Q: What does HSE06 give for strontium carbide (SrC$_2$) (C2/m, no. 12)?
A: The average distance from the Sr site to its 9 nearest neighbors is 2.904 Å.